Simulation summary

DFT (r2SCAN) predicts that Ga<sub>2</sub>Ni<sub>2</sub>Sr in No. 139 has a Ni quadrupolar coupling constant C<sub>Q</sub> (absolute value) of 3.63 MHz, a highest NQR transition frequency for Ni of 1.81 MHz, an EFG tensor eigenvalue V<sub>zz</sub> for Ga of 5.00 ×10²¹ V/m², a Ga quadrupolar asymmetry parameter η<sub>Q</sub> of 0.00, a Ga quadrupolar coupling constant C<sub>Q</sub> (absolute value) of 20.7 MHz and a highest NQR transition frequency for Ga of 10.3 MHz. DFT (r2SCAN) predicts that Sc4Ir3Pd in P4/mmm has a Pd quadrupolar coupling constant C<sub>Q</sub> (absolute value) of 27.1 MHz and a highest NQR transition frequency for Pd of 8.13 MHz.